formula  symmetry  system  method  remark  result
zinc blende ZnO with Ca on 4.17% of the cation sites  -  stress-free, one quasi-random Zn46Ca2O48 cell  r2SCAN+rVV10  -  cell volume per cation 23.75 Å^3
hexagonal gallium nitride  -  Ga antisite on the N site (Ga_N), charge +1, spin 3/2, about C3v symmetry, nucleus: Ga with 3 N at 1.92 Å and 1 Ga at 2.33 Å, 2.33 Å from the atom with the most spin, mean of 3 alike  DD-PBE0 on HSE06 geometries  the isotropic part lacks core polarization  gallium-69 contact hyperfine constant 114 MHz; Ga-69 dipolar hyperfine constant A_dip (A∥ = A_iso + 2A_dip) 24.8 MHz
clean (110) surface of tungsten  -  (cyclopentadienyl)tris(dimethylamido)hafnium adsorbed on a full inhibitor layer of N,N-dimethylaniline (bound by PhNMe2 → C8H10N* + ½ H2; 2.0 per nm²), less one molecule per cell,, 1.48 nm² cell  optB88-vdW//r2SCAN+rVV10  not checked against measurements  E_ads of the molecule (negative = bound) -1.76 eV
single gas-phase pair of neutral C and O atoms  -  lowest electronic state found, relative to the separate atoms  scalar-relativistic MP2  not checked against measurements  V(r = 0.25 Å) 744.0 eV; V(r = 0.3 Å) 507.4 eV; V(r = 0.35 Å) 366.0 eV; V(r = 0.4 Å) 269.5 eV; V(r = 0.45 Å) 194.2 eV; V(r = 0.5 Å) 136.8 eV
AlN (aluminum nitride)  P6_3mc  ordered alloy with Sc substituting for 1 of 6 Al atoms, wurtzite structure, neutral Al5ScN6 cell of symmetry P31m, in shear on (10-10) along [-12-10], other stresses relaxed  r2SCAN meta-GGA  -  volume strain ε_V under 21% applied shear strain -2.3 %; volume strain ε_V under 22.3% applied shear strain -2.6 %; volume strain ε_V under 24.5% applied shear strain -3.4 %; volume strain ε_V under 28% applied shear strain -4.8 %
gaseous CaMe  -  name: methylcalcium  ωB97M-V//ωB97X-D3(BJ)  -  contribution of calcium 4s atomic orbitals to the molecular orbital holding the excess electron in the relaxed anion 77 %; contribution of carbon 2p atomic orbitals to the molecular orbital holding the excess electron in the relaxed anion 6 %; proportion of the added electron's orbital lying outside the occupied shells of the free atoms at the optimized anion geometry 14 %; RMS radius of the excess-electron orbital in the relaxed anion 3.0 Å
the gas-phase dissociation CNMe⁻ (in loosely held pieces) → CN⁻ + CH3  -  parent molecule: methyl isocyanide  ωB97M-V//ωB97X-D3(BJ)  not checked against measurements; the ion is at best metastable; a dipole-bound anion wouldn't show in this basis  energy of dissociation at 0 K 0.14 eV
hydrogenated amorphous silicon, with 10% H (modelled as H12Si108)  -  one NO molecule, at one cell's lowest site, centred 2.74 Å from the nearest atom of the undisturbed glass, closest contact O to H 2.59 Å, at rest  r2SCAN+rVV10  a learned potential made the glass; the search can miss sites where the gas takes an electron or reacts; for the intact gas, which may also react with the glass  atoms-in-molecules (AIM) net molecular charge -0.14 e; fraction of the free-molecule spin retained on the molecule 0.96; molecular bond length d 1.174 Å; max. atomic displ. (host atoms) 0.04 Å; strain energy stored in the glass 0.01 eV
aqueous conversion of [Zr(NH2O)(OH)3(H2O)2] (distorted pentagonal bipyramidal, singlet, ligand bound by 1 O on N and 1 amine N) to [Zr(NH2O)(OH)3(H2O)] (trigonal prismatic, singlet, ligand bound by 1 O on N and 1 amine N)  -  balanced by liquid water; ligand, in any protonation state: hydroxylamine  r2SCAN-D4/SMD//B3LYP-D4 with no outer waters  not checked against measurements  standard Gibbs energy change at 25 °C -4.4 kJ mol⁻¹
beta-Ga2O3  C2/m  Fe on Ga's site, charge 0, spin 5/2, on the Ga site with 6 O at a mean 2.00 Å, about Cs symmetry, nucleus: O with 2 Ga at 1.83 to 1.95 Å and 1 Fe at 1.96 Å, 1.96 Å from the atom with the most spin, mean of 2 alike  r2SCAN on HSE06 geometries  -  e²qQ/h for ¹⁷O 4.12 MHz; spin density integrated over the atom's Voronoi cell 0.155 electrons
one gold atom on a free-standing graphene sheet with a single carbon vacancy  -  -  HSE06+rVV10 on r2SCAN+rVV10 geometries  not checked against measurements  energy barrier for passing through the monolayer from the landing site 2.52 eV
one CO molecule on free-standing monolayer h-BN with a triangular nine-atom hole (six B and three N) whose 9 rim atoms each carry one H  -  in its well within the opening  r2SCAN+rVV10  -  distance between the closest pair of molecule C and sheet B atoms 3.52 Å; O-C bond length in the molecule 1.134 Å; aperture widening (avg. in-plane shift of nearest atoms away from guest) 0.00 Å; largest sheet-atom displacement 0.08 Å; net spin magnetic moment μ_s 0.00 μB
Sn on Hf's site in free-standing monolayer 1T-HfS2  -  -  HSE06 hybrid DFT  such values missed their lab check  (0/-1) defect level above the top of the valence band 1.89 eV; (0/-1) defect level below the bottom of the conduction band 0.29 eV; defect level ε(0/-1) with respect to the vacuum level -5.17 eV; (-1/-2) defect level above the top of the valence band 2.25 eV; (-1/-2) defect level below the bottom of the conduction band -0.07 eV; defect level ε(-1/-2) with respect to the vacuum level -4.80 eV
hexafluoroacetylacetone (enol) adsorbed on bare rutile SnO2(110)  -  coverage 0.78 per nm², intact  RPBE-D3//r2SCAN+rVV10  not checked against measurements; depends on the slab's thickness; at best metastable, as a reacted form is lower in r2SCAN+rVV10  adsorption energy E_ads (negative = exothermic) -1.21 eV
N_Ge at a Ge dangling-bond site backed by three Ge atoms near the Ge(001)/Al2O3 interface  -  0.3 Å into the Ge from interface 1, the upper (001) face of Ge against Al2O3  HISS  one site in one model; the same calculation in HSE06 missed its lab check  trap energy E_T − E_V for the 0/-1 transition, referenced to the Ge valence band 0.91 eV
silanol-terminated SiO2 (α-cristobalite, (101) face) with 4.9 single ≡Si–OH sites per nm²  -  Hf atom (in C6H17HfN2O; bonded to O and 2 N, and to 2 O of the surface) of the adsorbed product of the step O-Hf(NEtMe)3* + H2O → O-Hf(NEtMe)2(OH)* + HNEtMe (earlier: Hf(NEtMe)4 binds at O-H and loses NEtMe as HNEtMe), coverage 0.61 per nm²  r2SCAN ΔSCF on r2SCAN+rVV10 geometries  not checked against measurements; the product may have lower forms; less sure for a transition metal in a compound  Hf 4f7/2 binding energy shift relative to Hf bonded to 4 N in gas-phase Hf(NEtMe)4 1.01 eV; initial-state part of the Hf 4f7/2 shift (relative to Hf bonded to 4 N in gaseous Hf(NEtMe)4) 1.24 eV; final-state (screening) part of the Hf 4f7/2 shift (relative to Hf bonded to 4 N in gaseous Hf(NEtMe)4) -0.23 eV
Ir2Si-terminated MnP-type IrSi(101) / 2.4 O atoms per nm² / Ir2Si-terminated MnP-type IrSi(101) junction  -  listed from the bottom up, close-packed rows parallel, the two leads aligned  r2SCAN meta-GGA  an idealized interface  mean Bader charge of the interlayer's O atoms -1.56 e; minimum O-Si distance 1.72 Å; minimum O-Ir distance 2.08 Å
Si vacancy near the pseudomorphic Si0.5Ge0.5/Si(001) interface  -  3.4 Å into the Si from interface 1, at a site bonded to 4 Si, Fermi level at the VBM of Si0.5Ge0.5, against Si  HSE06 hybrid DFT  one site in one model; the defect moves or rebonds away from this site; not checked against measurements  ΔE_f, charge state -1 4.37 eV
wurtzite AlN with Zn on 16.7% of the cation sites and Ti on 16.7% of the cation sites  -  stress-free, one quasi-random Al32Zn8Ti8N48 cell, single domain  r2SCAN+rVV10  not checked against measurements  piezoelectric tensor element e33 1.61 C m⁻²; piezoelectric tensor element e31 -0.54 C m⁻²; piezoelectric tensor element e15 -0.24 C m⁻²; effective piezoelectric stress coefficient e31,f of a clamped film -1.21 C m⁻²
α-Al2O3  R-3c  Si on Al's site next to a vacancy of Al, charge -1, spin 1/2, about C1 symmetry, nucleus: Al with 6 O at 1.91 to 1.93 Å, part of the defect, 3.75 Å from the atom with the most spin  PBEsol on HSE06 geometries  the isotropic part lacks core polarization  isotropic ²⁷Al HFCC -0.66 MHz; axial part b of the aluminum-27 hyperfine interaction (A∥ = A_iso + 2b) 0.27 MHz
low-density a-InGaZnO4 model with ρ = 5.24 g·cm⁻³  -  O atom (neighbours Ga at 1.89 Å (which has 4 O), In at 2.25 Å (5 O), In at 2.29 Å (5 O), In at 2.36 Å (5 O); 2.66 Å from the defect) at an O vacancy (charge +2; the missing O was bonded to 1 In, 1 Ga and 1 Zn; nearest metals In at 2.2 Å, Zn at 2.7 Å, Ga at 2.8 Å, Zn at 3.0 Å and Zn at 3.2 Å)  r2SCAN ΔSCF  not checked against measurements; a learned potential made the glass; without the cell's charged background, about 0.2 eV higher per unit of positive charge  E_B(O 1s) − ⟨E_B(O 1s, defect-free film)⟩ 0.38 eV
hydroxylated m-ZrO2(-111) with 4.5 bridging OH/nm²  -  reaction [C4H9S]* + Ru(tmm)(CO)3 → [C4H9S]Ru(tmm)(CO)2* + CO (Ru(tmm)(CO)3 = tricarbonyl(trimethylenemethane)ruthenium) at a full inhibitor layer of butanethiol (bound by BuSH + OH* → C4H9S* + H2O; 3.0 per nm²), less one molecule per cell,, 1.33 nm² cell, gas at 10 Pa  transition-state theory on optB88-vdW//r2SCAN+rVV10  not checked against measurements; an unconfirmed saddle; with estimated vibrations  E_a(from adsorbed state, 250 °C) in the Arrhenius rate law 1.59 eV; lg(k/s⁻¹) for the reaction starting from the adsorbed state, 250 °C -2.3; log10(k_rev/s⁻¹) at 250 °C 5.9; log10 of the reaction probability at 250 °C -9.7
(11-20) 180° domain wall in wurtzite BeO  -  the armchair inversion boundary, at +4% biaxial strain across the polar axis  r2SCAN+rVV10  this method missed its lab check  excess length normal to the domain wall 3 pm
the reaction SiF3CH3* → CH3* + SiF3* on Si-terminated PtSi(011) (axes b < a < c)  -  -  harmonic transition-state theory on rev-vdW-DF2  this method missed its lab check on barriers  log10 of the rate constant of the forward reaction in s⁻¹ at 200 °C -5.6; log10 of the rate constant of the forward reaction in s⁻¹ at 300 °C -2.6; log10 of the rate constant of the forward reaction in s⁻¹ at 400 °C -0.5; log10 of the reverse rate coefficient in s⁻¹ per surface site at 300 °C, for unit coverages of the reacting species -11.4; log10 of the fraction of gas-phase collisions with the surface that lead to reaction at 300 °C -15.8
gas-phase reaction Ru(tmm)(CO)2 + Si(OH)(CH3)(OSiH3)2 → RuH(OSi(CH3)(OSiH3)2)(tmm)(CO)2  -  second reactant: a molecular model of a silanol beside a methyl; surface modeled: a low-k organosilicate; tmm: trimethylenemethane  ωB97X-D3(BJ)  -  Hirshfeld stockholder charge of the first reactant's ruthenium atom 0.34 e; H–O bond length (reacting bond, second reactant) 0.96 Å; H–O Mayer bond order in the second reactant (reacting bond) 0.93
initially clean diamond(100)-(2×1) with symmetric dimers after adsorption of 15.8 O atoms per nm²  -  reaction O(g) → O(surface), 1.01 nm² cell  RPBE//r2SCAN+rVV10  r2SCAN+rVV10 missed its lab check on metals; a rebuilt layer, which a real surface needn't reach; r2SCAN+rVV10's magnetism here may be an artefact  mean reaction energy between zero coverage and this coverage -5.42 eV
one ruthenium atom on a free-standing graphene sheet with a single carbon vacancy  -  -  RPBE on r2SCAN+rVV10 geometries  the same calculation in r2SCAN+rVV10 missed its lab check  maximum binding energy over all sites, relative to the free atom (positive = bound) 8.03 eV; ΔE_TS for atom permeation, referenced to the gas-phase atom -3.85 eV; most favorable site energy, adatom on the perfect sheet as reference -7.11 eV; transition-state energy for passing through the sheet, relative to an adatom on the pristine sheet -2.93 eV
Cu (copper)  Fm-3m  Ru impurity on the (111) surface, unreconstructed, with the A step (close-packed, with a square microfacet), on the vicinal (557) surface with terraces 12.4 Å wide, one Ru per 7.6 Å of step, with Ru as an adatom on the terrace, in an hcp hollow  DFT (PBEsol)  -  Ru magnetic moment 2.1 μB
Nb(110) with its terrace covered by 0.8 F per nm²  -  etch step *Nb + *F → NbF(g) (the Nb is an adatom, and takes F from the terrace), 1.23 nm² cell  rev-vdW-DF2//r2SCAN+rVV10  not checked against measurements; its electronic state is in doubt  energy change of the surface reaction up to the adsorbed products, without desorption 0.44 eV; reaction energy, final state the adsorbed product in its most stable form found 0.14 eV
4H-silicon carbide  P6_3mc  C-O pair (C_i–O_i), 4H polytype, charge -1, spin 1/2, about Cs symmetry, nucleus: O with 1 C at 1.42 Å and 3 Si at 1.93 to 1.94 Å, part of the defect, 2.22 Å from the atom with the most spin  HSE06 hybrid DFT  -  oxygen-17 hyperfine interaction tensor eigenvalue closest to zero -0.02 MHz; ¹⁷O principal hyperfine coupling constant (middle by magnitude) 2.45 MHz; principal component of A(¹⁷O) with the largest absolute value 3.40 MHz; core-polarization contribution to the ¹⁷O isotropic hyperfine coupling constant 0.35 MHz
wurtzite ZnO  P63mc  F on O's site next to Li on Zn's site, charge 0, atom: O with 1 Li at 1.93 Å and 3 Zn at 1.93 to 1.94 Å, 1.9 Å from the defect  HSE06 ΔSCF on r2SCAN geometries  such values missed their lab check  ΔE_B(O 1s) relative to the perfect crystal -0.59 eV
H3PO4-promoted Si–N hydrolysis of SiH(NH2)2-NHSiH3 (H-rich nitride/polysilazane cluster model) in water  -  3 further explicit waters, etchant at 1 mol/L, associative path  PBE0-D3(BJ)/SMD//B3LYP-D4  this method missed its lab check; the change with temperature is unreliable; probably overstates the barrier, as another protonated group would leave first; ωB97M-V's Si-N barriers are far below those from measured etch rates  base-10 logarithm of the per-bond Eyring rate in s⁻¹ at 80 °C and an etchant concentration of 1 mol L⁻¹ 3.6; base-10 logarithm of the per-bond Eyring rate in s⁻¹ at 160 °C and an etchant concentration of 1 mol L⁻¹ 5.2